First-principles data

titanium cobalt tin antimonide Ti2Co2SnSb [P-4m2, no. 115]
functional: r²SCAN
magnetic moment: 0.00 μB/atom

CuHf8C4S8 [P3m1]
functional: r²SCAN
theoretical density: 8.00 g/cm³
energy above the convex hull of competing phases: 75 meV atom⁻¹
crystal binding energy relative to isolated atoms: 6.59 eV per atom
D(EF): 0.16 per eV per atom

LiBaSrIrO6 [P4/nmm, no. 129]
functional: r²SCAN
remark: the magnetic order is undecided
magnetic moment: 0.00 μB/atom

Ag3SbTe4 [C2/m, no. 12]
functional: r2SCAN+rVV10
formation energy per atom: -0.07 eV per atom

Sc-Rh-Pd-Cu compound Sc5RhPd3Cu [P4/nmm, no. 129]
functional: r²SCAN
volume: 17.5 Å³/atom

Mo2O3 [R-3c], (01-12) surface
functional: r2SCAN+U
surface formation energy: 1.54 J/m^2

H2SiCO [Pnma, no. 62]
functional: r2SCAN+rVV10
formation energy per atom: -1.07 eV per atom

Ag16Ga8AlB7O32 [I-4, no. 82]
functional: r2SCANh
calculated bandgap energy: 1.80 eV

Sr2BiScO6 [P21/c]
functional: r2SCANh
formation energy per atom: -2.67 eV per atom

K6Cu3MnTa2Se4S8 [Fddd]
functional: r2SCANh
magnetic moment: 0.00 μB/atom

Cs2BaSiO4 [Cmce], (001) surface
functional: r²SCAN
surface formation energy: 0.44 J/m^2

lead niobium molybdenum sulfide PbNb2Mo4S12 [Pnnm, no. 58]
functional: r2SCAN+rVV10
magnetic moment: 0.00 μB/atom

(010)-oriented Al2Te2S surface [Cc, no. 9]
functional: r2SCAN+rVV10
VBM depth below vacuum: 5.78 eV

Co-Ir-Zn-Ga compound Co3Ir2Zn2Ga4 [P-3m1, no. 164], (0001) facet, non-spin-polarized
functional: GGA-PBEsol
surface formation energy: 1.39 J/m^2

Mn-Fe-Al compound MnFe4Al [Pmma, no. 51], (001) facet, slab: large
functional: r²SCAN
N adsorption energy (r2SCAN): -1.26 eV
O adsorption energy (r2SCAN): -1.11 eV
r2SCAN adsorption energy of N relative to that of O: -0.15 eV

(001)-oriented FeB-type YPt surface
functional: r²SCAN
surface formation energy: 1.30 J/m^2

Co2SiP [P21/c], (210) surface
functional: PET-MAD, on structures that it relaxed and DFT didn't
remark: on (210), with the saddle 0.57 eV below the gas
dissociative adsorption barrier of gas-phase H2O (MLIP, on MLIP-relaxed structures): 0.00 eV

BaHgSe2 [Pnma], (001) surface
functional: the study of adsorption in HSE06+D4 (starting from r2SCAN+rVV10's structures)
ΔE_ads of O (HSE06-D4): 1.81 eV
ΔE_ads of S (HSE06-D4): 0.33 eV
E_ads(O) − E_ads(S) (HSE06+D4): 1.48 eV

NbPt5Si [P4/mmm]
functional: r2SCAN+rVV10
theoretical density: 16.88 g/cm³
crystal binding energy relative to isolated atoms: 6.74 eV per atom
D(EF): 0.678 per eV per atom

Ti2V4N5 [Cmmm]
functional: r²SCAN
magnetic moment: 0.00 μB/atom

copper technetium oxide CuTcO4 [P-1, no. 2]
functional: r²SCAN
volume: 10.6 Å³/atom

LiHg10MoSe4S8 [P1, no. 1]
functional: r2SCAN+rVV10
G-modulus: 10 GPa
elastic modulus: 29 GPa

KSr3SbO6 [R-3c]
functional: HSE
calculated bandgap energy: 4.54 eV

Mg2ScTaO6 [R3], ion: Cu, by: interstitial, directions: 1
functional: HSE06 (on a learned potential's structures, which DFT didn't relax again where its forces were small, with any size correction from that potential's own relaxations, and in HSE06's lattice)
HSE06 migration barrier of interstitial Cu along the lowest-energy path: 0.71 eV